DFT results

ordered Cs₀.₅Rb₁.₅GeCl₃Br [No. 38] was studied in rSCAN (remark: doubtful: it includes the strain energy of another functional's geometry), where its energy of mixing ΔE_mix (reference states: Cs₂GeCl₃Br and Rb₂GeCl₃Br, both in space group I4mm) equals -0.403 meV atom⁻¹.